Co8Fe(100) surface in I4/mmm, 14.8-Å-thick slab by GGA-PBEsol → average nearest-neighbor distance ⟨d_NN⟩ 2.395 Å, separation of the film's two opposite outermost atomic planes 13.31 Å, shortest interatomic distance d_min 2.329 Å
Rh3GeBi2 in Cmc21 by MACE-MPA-0 (machine-learned potential) → shear modulus (VRH average) 37.11 GPa, Young's modulus (Voigt–Reuss–Hill average) 99.40 GPa, ν_H 0.339, v_L (polycrystal) 3.659 km/s, v_t (polycrystal) 1.805 km/s, Debye temperature (elastic) 224.4 K
FeWO4Cl in P4/nmm by rVV10 (remark: not the ground state; doubtful) → effective mass of electrons 1.68 m0
PtHf3S8, neutral S vacancy (VS) (site 1 of 4) in a sheet, supercell of 36 atoms by HSE → thickness t measured between outermost atomic centres 3.075 Å, average outward displacement of the defect's nearest neighbors 0.110 Å, maximum displacement of a host atom from its unrelaxed position 0.249 Å
In2Pd8La in P-1 by AM05 (remark: doubtful: it includes the strain energy of another functional's geometry) → formation energy -0.50 eV atom⁻¹
Co3Nb2Ge(10-10) surface in P63/mmc, 12.6-Å-thick slab by PET-OMat-S (machine-learned potential) → surface formation energy 2.47 J m⁻²
TaSn2 in I4/mcm by PET-OMat-S (machine-learned potential) → shear modulus (VRH average) 50.48 GPa, Young's modulus (Voigt–Reuss–Hill average) 127.4 GPa, C11 165.4 GPa, C12 40.75 GPa, C13 53.71 GPa, C33 177.8 GPa
Sn3S4Se2 in C2/m, sheet, 1 layer by HSE06@PBE → calculated smallest valence-to-conduction band gap at the same k-point 1.727 eV
AuRhSr2Ba2 in P-4m2 by LAK (remark: doubtful: it includes the strain energy of another functional's geometry) → formation energy -0.39 eV atom⁻¹
BiSb5Se6Te3 in Cm, two-dimensional crystal, 1 layer thick by LDA → electron affinity χ 4.89 eV
TiBaO3(001) surface in C2/c, 11.9-Å-thick slab by HSE → ionization energy 6.49 eV
Zr2TaRh in P4/mmm, Sn substituting for Ta, 1 in 8 by BEEF-vdW → electronic DOS in a window of about ±0.4 eV centered on the Fermi energy 0.921 states/eV per atom
Ga6Cu4Y in P-6m2, substitutional Ge impurity at the Ga site (GeGa) (12-fold site), 1/18 substitution by GGA-PBEsol → electronic DOS in a window of about ±0.4 eV centered on the Fermi energy 0.322 states/eV per atom
IrBa2O4 in I4/mmm, substitutional Sn impurity at the Ir site (SnIr), 1/5 substitution by GGA-PBEsol → electronic DOS in a window of about ±0.4 eV centered on the Fermi energy 0.373 states/eV per atom
Bi2Mn2Ca(010) surface in P21/m, 4.0-Å-thick slab by GGA-PBEsol (remark: not the ground state) → surface formation energy 0.77 J m⁻²
ADP (H6PNO4) in I-42d, substitutional Si impurity at the P site (SiP), 1/4 substitution by GGA-PBEsol (remark: doubtful: the cell's symmetry or starting geometry may have kept it from a lower structure) → maximum local spin moment 0.103 μB
TiNi3Y2Ge4 in P-4m2 by vdW-DF2 → electronic DOS in a window of about ±0.4 eV centered on the Fermi energy 0.533 states/eV per atom
ordered MgSe0.5Te0.5(10-10) surface in R-3m, 10.4-Å-thick slab by MS0 (remark: doubtful: it includes the strain energy of another functional's geometry) → surface formation energy 0.71 J m⁻²
SnTi2N in P63/mmc, neutral Ti vacancy (VTi), supercell of 32 atoms by GGA-PBEsol → electronic DOS in a window of about ±0.4 eV centered on the Fermi energy 0.619 states/eV per atom
OsCoF6(11-20) surface in R-3, 10.4-Å-thick slab by r²SCAN+rVV10 → maximum local spin moment 2.701 μB
MoTa7 in P-1, neutral C at an interstitial site (C_i), supercell of 32 atoms by r²SCAN → maximum displacement of a host atom from its unrelaxed position 0.373 Å
GaZn3La2Ge4 in C222, substitutional Sr impurity at the La site (SrLa), 1/6 substitution by GAM → electronic DOS in a window of about ±0.4 eV centered on the Fermi energy 0.421 states/eV per atom
Mn2Ga2Si in P-3m1, (10-10) surface, 10.4 Å film by HSEsol → vacuum work function 4.36 eV
ZnS in Cm, substitutional C impurity at the S site (CS) (site 4 of 5), 1/20 substitution by GGA-PBEsol (remark: doubtful: the moment doesn't fit the electron count, so bands are partly filled on this k-mesh) → net spin magnetization integrated over the cell 1.556 μB, maximum local spin moment 0.513 μB